1. Nb2S (P4/nmm): r²SCAN cell volume per atom 17.5 Å³/atom